Bi2S3, sheet, +2% biaxial strain in its plane by WC → electron affinity (EA) 5.9 eV
ZrPtSe2Te2, sheet, +1.5% in-plane biaxial strain by GGA-PBEsol (remark: doubtful) → electron affinity (EA) 4.5 eV
TiBr2, sheet, +2.4% uniaxial strain along a shortest lattice vector, other dimensions held by GGA-PBEsol → electron affinity (EA) 4.1 eV
WMoS2Te2, sheet, +3% in-plane biaxial strain by DFT-LDA → electron affinity (EA) 4.5 eV
InGaSe2, sheet by GGA-PBE → electron affinity (EA) 4.4 eV
In2SeS, sheet, uniaxial strain εyy = +1%, y in-plane and ⊥ shortest lattice vector by PBEsol+D3 → electron affinity (EA) 4.4 eV
Sn2S3Se, sheet, uniaxial strain of +6% parallel to the shortest primitive vector, no Poisson relaxation by HSE → electron affinity (EA) 5.3 eV
BiSb3S3Te3, sheet, +6% in-plane biaxial strain by HSE (remark: doubtful) → electron affinity (EA) 4.7 eV
BiSb3Se4Te2, sheet by GGA-PBE → electron affinity (EA) 4.8 eV
InGaTe2, sheet by HSEsol (remark: doubtful) → electron affinity (EA) 4.1 eV
HSnPO3, sheet, uniaxial strain εyy = +2.25%, y in-plane and ⊥ shortest lattice vector by HSE06@PBE → electron affinity (EA) 1.6 eV
Hf2TiS3Se3, sheet, lattice fixed to that of Hf2ZrS3Se3 by DFT-LDA → electron affinity (EA) 5.5 eV
PbZnTe2, sheet, +1% in-plane biaxial strain by revPBE+D3(BJ) (remark: doubtful) → electron affinity (EA) 4.0 eV
HfSnS4, sheet by RPBE → electron affinity (EA) 6.4 eV
InS, sheet, uniaxial strain εyy = +1.5%, y in-plane and ⊥ shortest lattice vector by GGA-PBEsol → electron affinity (EA) 4.8 eV
HfO2, sheet, +2.4% in-plane biaxial strain by HSEsol → electron affinity (EA) 2.5 eV
WSTe, sheet by RPBE (remark: doubtful) → electron affinity (EA) 3.5 eV
AlIn4GaTe3Se3, sheet by GGA-PBEsol (remark: doubtful) → electron affinity (EA) 3.9 eV
MnPS3, sheet by r²SCAN (remark: not the ground state) → electron affinity (EA) 4.8 eV
BiSbSTe2, sheet, +0.5% in-plane biaxial strain by TPSS → electron affinity (EA) 4.5 eV
BAs, sheet by r²SCAN → electron affinity (EA) 4.1 eV
BiSb3Se3Te3, sheet, +3% uniaxial strain in its plane, at right angles to a shortest lattice vector, other dimensions held by GGA-PBEsol (remark: doubtful) → electron affinity (EA) 5.0 eV
GaSe, sheet by GGA-PBE → electron affinity (EA) 4.2 eV
GeSb2SeTe3, sheet, uniaxially strained by +1% along a shortest lattice vector by DFT-LDA (remark: doubtful) → electron affinity (EA) 5.1 eV
GeSb2STe3, sheet, uniaxial strain of +1.6% parallel to the shortest primitive vector, no Poisson relaxation by GGA-PBEsol (remark: doubtful) → electron affinity (EA) 4.4 eV
SrBi2Se4, sheet by PBE+SOC → electron affinity (EA) 5.2 eV
CdBrI, sheet by r²SCAN (remark: doubtful) → electron affinity (EA) 3.7 eV
WSe2, sheet by r²SCAN → electron affinity (EA) 3.7 eV
WMoTe4, sheet, -1.2% in-plane biaxial strain by GGA-PBE → electron affinity (EA) 3.6 eV
YInS2Cl2, sheet by HSE06@PBE (remark: doubtful) → electron affinity (EA) 3.8 eV
MoSe2, sheet by HSE06@PBE → electron affinity (EA) 3.5 eV
InB2N3, sheet, uniaxial strain εyy = +0.75%, y in-plane and ⊥ shortest lattice vector by LAK → electron affinity (EA) 1.8 eV